At the TASK level, a regular Si atom (as a self-trapping site) near the interface of monoclinic HfO2(001) on amorphous SiO2 (0.6 Å into the amorphous SiO2 from interface 1, at a site bonded to 4 O) (remark: one site in one model; a metastable level in HSE06; the carrier is trapped on other atoms nearby; the same calculation in HSE06 missed its lab check) shows a (+2/+1) charge transition level above the VBM of monoclinic HfO2 of 0.41 eV, a (+1/0) charge transition level above the VBM of monoclinic HfO2 of 0.34 eV and a (0/-1) charge transition level above the VBM of monoclinic HfO2 of 5.38 eV.